Simulation summary

Within PBEsol, Ag₂TiSSe₂ (space group Cmc2₁, No. 36) (remark: doubtful: the gap is so narrow that the bands may be inverted) is found to have a harmonic mean of the directional hole effective masses of 0.380 mₑ.

Within optB88-vdW, Cs₂AuH₅ (space group I4mm, No. 107) is found to have a harmonic mean of the directional hole effective masses of 1.175 mₑ.

Within PBEsol, K₂MnF₄ (space group Fmmm, No. 69) (in the Rb₂MnF₄ lattice) (remark: doubtful) is found to have a harmonic mean of the directional hole effective masses of 6.249 mₑ.

Within LDA, Sr3Al3Si2SbO14 (space group P321) (remark: doubtful) is found to have a harmonic mean of the directional hole effective masses of 4.661 mₑ.

Within r2SCAN+rVV10, Pb5HgS3Te3 (space group P3m1) is found to have a harmonic mean of the directional hole effective masses of 0.585 mₑ and a median energy of optical excitations of 2.418 eV.

Within SG4, Sr₂HfTiO₆ (space group I4/m, No. 87) (remark: doubtful) is found to have a harmonic mean of the directional hole effective masses of 1.726 mₑ.

MgCu2SiSe4 (space group Pmn21) (-0.5% uniaxial strain along [010]) was studied in PBEsol, where its harmonic mean of the directional hole effective masses equals 0.379 mₑ, its elastic strain energy equals 0.116 meV per atom and its uniaxial tensile stress (negative in compression) equals -0.317 GPa.

CsNbI₅Cl (space group P1, No. 1) (in the RbNbI₅Cl lattice) was studied in PBEsol (remark: doubtful), where its harmonic mean of the directional hole effective masses equals 0.580 mₑ.

LaTaN2O (space group Fmmm) was studied in HSE06 (remark: doubtful), where its harmonic mean of the directional hole effective masses equals 2.507 mₑ.

Within r2SCAN, ScBi₃Al₂O₉ (space group C2/m, No. 12) (remark: doubtful) is found to have a harmonic mean of the directional hole effective masses of 1.563 mₑ.

Y₂O₂Te (space group I4/mmm, No. 139) ((110) in-plane biaxial strain of +1%) was studied in rSCAN, where its harmonic mean of the directional hole effective masses equals 0.434 mₑ, its elastic strain energy equals 1.963 meV per atom and its average in-plane stress (σ_xx + σ_yy)/2 (tensile > 0) equals 1.725 GPa.

Lu₂AlNbO₇ (space group Cm, No. 8) ((001) in-plane biaxial strain of +1.6%) was studied in r2SCAN (remark: doubtful), where its harmonic mean of the directional hole effective masses equals 3.688 mₑ.

Within rVV10, C₆H₄F₄Br₂As₂ (space group P1̄, No. 2) is found to have a harmonic mean of the directional hole effective masses of 1.747 mₑ, an isotropic shear modulus μ (Hill approximation) of 4.55 GPa, an E_VRH of 11.98 GPa and an isotropic Poisson ratio (VRH) of 0.317.

K2CuC2O6 (space group Fdd2) (at 3 GPa) was studied in r2SCAN+D3(BJ) (remark: doubtful: the result may have an error that comes from the set-up or the analysis), where its harmonic mean of the directional hole effective masses equals 4.415 mₑ.

Within r2SCAN, Mg₃ZnSTe₃ (space group R3m, No. 160) is found to have a harmonic mean of the directional hole effective masses of 0.465 mₑ, an isotropic shear modulus μ (Hill approximation) of 17.13 GPa, an E_VRH of 45.56 GPa, an elastic constant C11 of 72.86 GPa and an elastic constant C12 of 35.58 GPa.

In₅AlP₅Sb (space group Pmm2, No. 25) (+1% strain applied along the [100] axis) was studied in r2SCAN (remark: doubtful), where its harmonic mean of the directional hole effective masses equals 0.195 mₑ.